Computed values

crystal, symmetry, system, method, remark, result
CoSi2, Fm-3m, Ag interstitial defect (Ag_i), RPBE on r2SCAN geometries, not checked against measurements; it pushes an atom of Co off its site, solution energy of Ag relative to bulk Ag 2.30 eV
Ge, Fd-3m, "P substituting for Ge at the (111) coherent twin boundary, charge state 0, carrier included as in heavily doped material, relative to the bulk site", PBEsol on rescaled r2SCAN geometries (VASP), not checked against measurements, "E_seg (hexagonal stacking, 1.2 Å from the fault midplane) -0.029 eV; E_seg (cubic stacking, 2.1 Å from the fault midplane) -0.029 eV"
m-HfO2, -, "Cr diffusing interstitially, path: the lowest for long-range travel along one line, charge +3", hybrid DFT (HSE06), a rival form or path lies close; the supercell may bias an open shell's anisotropy; not checked against measurements, "lowest eigenvalue of the saddle-point elastic dipole tensor relative to the orientation-averaged ground state (positive for lattice expansion) 1.8 eV; intermediate principal component of the activation elastic dipole, saddle point minus orientation-averaged ground state (positive if it expands the crystal) 13.8 eV; max. principal value of the migration dipole tensor, transition state minus orientational average of the ground state (> 0 for expansion) 22.6 eV"
a-In–Ga–Zn–O with cation ratio In:Ga:Zn = 1:1:4, -, "Zn atom (bonded to 4 O at 1.93 to 2.07 Å), defect-free, melt-quenched sample 4", r2SCAN with semicore states, such values missed their lab check; a learned potential made the glass, C_Q(⁶⁷Zn) 23.4 MHz
orthorhombic Ni3Sb, -, with lattice parameters ordered a < b, DFT-PBEsol, not checked against measurements, ballistic conductance per unit area across the (001) plane 0.847 ×10¹⁵ S/m²; ballistic conductance per unit area across the (100) plane 0.975 ×10¹⁵ S/m²; ballistic conductance per unit area across the (010) plane 0.726 ×10¹⁵ S/m²; ballistic conductance per unit area across the (110) plane 0.913 ×10¹⁵ S/m²; ballistic conductance per unit area across the (101) plane 0.955 ×10¹⁵ S/m²; ballistic conductance per unit area across the (011) plane 0.781 ×10¹⁵ S/m²
CH3C(C)OH adsorbed on Ru/Si-terminated CsCl-type RuSi(110), -, -, r2SCAN+rVV10//rev-vdW-DF2, the same calculation in rev-vdW-DF2 missed its lab check, "formation energy E_f with respect to gaseous CH4, H2O and H2 3.47 eV"
CH2CH adsorbed on Mo/N-terminated β-Mo2N(001), -, -, rev-vdW-DF2, this method missed its lab check, "formation energy (reference species: CH4(g), H2(g)) 1.31 eV"
HCOOH* fragmentation step giving HCO* + OH* on an Mo(111) slab, -, -, rev-vdW-DF2, -, "dTS(C-O), breaking bond 1.86 Å; abs(ν_imag) at the TS, rigid slab 308 1/cm; q_ads(TS), net Bader charge -1.07 e; zero-point energy correction to the forward activation energy -0.05 eV"
hydroxylated (101) surface of α-cristobalite SiO2 with 4.9 single silanol groups nm⁻², -, "etch step (*O)3SiF + HF(g) + H2O(g) → (*O)2SiF2 + *OH + H2O(g) (HF breaking the Si-O back bond, with H2O as the proton's relay), 1.63 nm² supercell", r2SCAN+rVV10, this method missed its lab check on barriers; a lower path may exist, "intrinsic activation energy (relative to the adsorbed reactant) 1.26 eV; transition-state energy vs. reactants at infinite separation -0.07 eV; Ea,rev (from the adsorbed products) 0.40 eV"
"gold adatom on a single layer of GaTe in vacuum, with no substrate", -, -, hybrid DFT (HSE06), the same atoms are lower as another defect; not checked against measurements, binding energy of the free neutral atom to the sheet (positive if bound) 0.93 eV
N_O in amorphous Ga-Zn oxide (Ga:Zn = 2:1), -, "O site, originally CN = 3 with r(O–Ga) = 1.82, 1.84 Å and r(O–Zn) = 1.95 Å, EC − EF = 0, w.r.t. ½N2 and ½O2", DFT (r2SCAN), "a learned potential made the glass; not checked against measurements, and a related check on crystals missed; a single hole may be bound too weakly; one site in one model", "defect formation energy, q = 0 4.49 eV"
Ta(NH3)I4* decomposition to TaI4* and NH3* over the N-terminated (10-11) facet of epsilon-TaN, -, -, RPBE//rev-vdW-DF2, -, energy barrier for the surface reaction from the adsorbed initial state 0.41 eV
Gd-substituted Ga0.75Sc0.25N in the rocksalt structure (Gd cation-site fraction 4.17%), -, "0 GPa, Ga34Sc12Gd2N48 quasirandom supercell, single configuration", HSE06 on r2SCAN+rVV10 geometries, this method missed its lab check; 4f levels left out, calculated E_gap (counting any defect levels) 2.49 eV
gaseous MoOBr, -, name: bromooxomolybdenum, ωB97M-V//ωB97X-D3(BJ), "the doublet is spin-contaminated, so the true gap may differ much", relative electronic energy of the doublet state (quartet = 0) 0.38 eV
gas-phase reaction ZrClBr2⁻ → ZrBr2⁻ + Cl, -, -, ωB97M-V//ωB97X-D3(BJ), not checked against measurements; a ground state's spin is unsure, ΔE_diss(0 K) 5.10 eV
Hf substituting for Al at the 180° domain wall on (10-10) in wurtzite AlN, -, "IDB*-type zigzag wall, -2% biaxial c-plane strain, defect charge +1, wall area per defect 92 Å², migration under a flat-wall constraint", r2SCAN on r2SCAN+rVV10 geometries, "not checked against measurements; uncorrected for its images' field, which can attract the wall", "barrier to the wall stepping through the defect in the more favorable direction 3.479 eV; activation energy for the domain wall to step through the defect (harder direction) 3.617 eV; highest overall energy barrier for domain-wall motion past the defect in the easier direction 3.866 eV; overall energy barrier for the domain wall to pass the defect, harder direction 3.867 eV"
"Ga–Sc co-doped polar o-phase ZrO2 (Pca2_1) with Ga on 3.12% and Sc on 3.12% of cation sites, compensated by vacancies on 1.56% of O sites", -, "fully relaxed, one Zr30GaScO63 SQS, uniform switching through the tetragonal P4_2/nmc structure", HSE06 on r2SCAN+rVV10 geometries, -, calculated E_gap (at the transition state) 5.12 eV
O-site N dopant in amorphous InGaZnO (In/Ga/Zn = 10/1/1), -, "where the host O had one 1.86 Å bond to Ga and three bonds to In of 2.18, 2.24 and 2.28 Å", hybrid DFT (HSE06), "a learned potential made the glass; not checked against measurements, and a related check on crystals missed; a single hole may be bound too weakly; one site in one model", defect correlation energy U_eff -0.69 eV
an adlayer of SiCl on Rh(211), -, 1.07 nm² cell, r2SCAN+rVV10//rev-vdW-DF2, the surface itself rearranges; the slab's lower magnetic state isn't used, "average formation energy per adsorbate at a coverage of 11.2 nm⁻², relative to gas-phase SiH4, HCl and H2 -2.66 eV"
amorphous In-Zn-O with In:Zn = 5:1, -, "O atom (bonded to 3 In; 3.45 Å from the defect) at an O vacancy holding one H (charge +1; as H on metal; the missing O was bonded to 4 In; nearest metals In at 2.0 Å, In at 2.2 Å, In at 2.8 Å, In at 3.0 Å and In at 3.6 Å)", LAK on r2SCAN geometries, such values missed their lab check; a learned potential made the glass, ¹⁷O quadrupolar coupling constant C_Q 3.47 MHz
wurtzite AlN co-doped with Mg (16.7% of cation sites) and Ti (16.7% of cation sites), -, "stress-free, single Al32Mg8Ti8N48 special quasirandom structure, lowest-barrier path found without constraints for polarization reversal in 48 formula units", r2SCAN+rVV10, not checked against measurements, energy barrier for polarization reversal 67.8 meV per formula unit
wurtzite AlN with Zn on 16.7% of the cation sites and Zr on 16.7% of the cation sites, -, "(0001) film at +3% biaxial strain, one quasi-random Al32Zn8Zr8N48 cell", r2SCAN+rVV10, -, effective CN of N 3.8; mean bond distance of N to its bonded neighbours 1.963 Å
"Ru(0001), with a quarter layer of O in hcp hollows (2×2)", -, "surface Ru atom (bonded to 9 Ru, and to Si of the adsorbate; 1.2 Å below the adsorbate-free surface's top heavy atom) beside reacted SiCl4 (split into Cl2Si (on O and Ru) and 2 × Cl (on Ru)), coverage 0.99 per nm²", r2SCAN on r2SCAN+rVV10 geometries, other products may be lower, "ground-state Bader charge of Ru -0.30 e; Ru Bader charge (core-hole state, incl. hole charge) -0.60 e"
AlCl3* + CuCl* → AlCl4* + Cu* on θ-CuAl2(001) (Al termination), -, -, rev-vdW-DF2, the surface itself rearranges, "dTS(Cu-Cl), breaking bond 2.37 Å; Al-Cl bond length in the transition state (forming bond) 3.08 Å; abs(ν_imag) at the TS, rigid slab 38 1/cm; q_ads(TS), net Bader charge -2.83 e; zero-point energy correction to the forward activation energy -0.01 eV"